## Si(111), with one Cl on each top Si atom, etch step (*Si)3SiCl + HF(g) → (*Si)3SiF + HCl(g) (HF replacing Cl), 1.15 nm² cell
transition-state theory on RPBE//r2SCAN+rVV10 results
remark: r2SCAN+rVV10 missed its lab check on barriers; a higher saddle may lie on the way
log10 of the rate of crossing the barrier in s⁻¹ (from the gas at 1 Torr, per free site, 25 °C): -25.9
log10 of the rate of crossing the barrier in s⁻¹ (from the gas at 1 Torr, per free site, 250 °C): -13.6
log10 of the rate of crossing the barrier in s⁻¹ (from the gas at 1 Torr, per free site, 600 °C): -7.0

## hydroxylated low-cristobalite SiO₂(101) with 4.9 non-geminal silanols per nm², etch step (*CH2)2(*O)SiF + HCl(g) → (*CH2)(*O)SiClF + *CH3 (HCl breaking the Si-C back bond; CH2 in place of two of the site's O neighbours), 1.63 nm² cell
transition-state theory on RPBE//r2SCAN+rVV10 results
remark: r2SCAN+rVV10 missed its lab check on barriers
log10 of the rate of crossing the barrier in s⁻¹ (from the gas at 1 Torr, per free site, 25 °C): -30.4
log10 of the rate of crossing the barrier in s⁻¹ (from the gas at 1 Torr, per free site, 250 °C): -16.4
log10 of the rate of crossing the barrier in s⁻¹ (from the gas at 1 Torr, per free site, 600 °C): -8.9
log10 of the rate constant of crossing the barrier in s⁻¹ (from the adsorbed state, 25 °C): -22.6

## β-Si3N4(0001) with 6.0 OH and 6.0 NH per nm², etch step (*N)2(*NH)Si(OH) + HF(g) → (*N)(*NH)SiF(OH) + *NH (HF breaking the Si-N back bond (to *N), with a neighbouring group of the surface as the proton's relay), 1.50 nm² cell
transition-state theory on RPBE//r2SCAN+rVV10 results
remark: r2SCAN+rVV10 missed its lab check on barriers; the surface is metastable, as it has a lower form
log10 of the rate of crossing the barrier in s⁻¹ (from the gas at 1 Torr, per free site, 25 °C): -19.4
log10 of the rate of crossing the barrier in s⁻¹ (from the gas at 1 Torr, per free site, 250 °C): -10.1
log10 of the rate of crossing the barrier in s⁻¹ (from the gas at 1 Torr, per free site, 600 °C): -5.1
log10 of the rate constant of crossing the barrier in s⁻¹ (from the adsorbed state, 25 °C): -13.2
log10 of the rate constant of crossing the barrier in s⁻¹ (from the adsorbed state, 250 °C): -2.2

## Si₀.₅Ge₀.₅(100)-(2×1) slab with every dimer atom bonded to a single Cl, etch step Cl2(g) → Cl (held as an anion, near the surface but with no covalent bond to it) + Cl (on the site's own Ge and its neighbour Si), with the surface's Ge-Si (the named bond) parted (the first reaction of Cl2 near the Ge-Si dimer bond of (*Si)2(*SiCl)GeCl), at a site where one Si atom starts bonded to Cl at 2.04, Ge at 2.38, Ge at 2.39, Ge at 2.46 Å, 1.22 nm² cell
transition-state theory on HSE06-D3(BJ)//r2SCAN+rVV10 results
remark: r2SCAN+rVV10 missed its lab check on barriers; another bond may react more easily; one random arrangement of the alloy
log10 of the rate of crossing the barrier in s⁻¹ (from the gas at 1 Torr, per free site, 25 °C): -6.3
log10 of the rate of crossing the barrier in s⁻¹ (from the gas at 1 Torr, per free site, 250 °C): -2.6
log10 of the rate of crossing the barrier in s⁻¹ (from the gas at 1 Torr, per free site, 600 °C): -0.4
log10 of the rate constant of crossing the barrier in s⁻¹ (from the adsorbed state, 25 °C): 0.3
log10 of the rate constant of crossing the barrier in s⁻¹ (from the adsorbed state, 250 °C): 5.2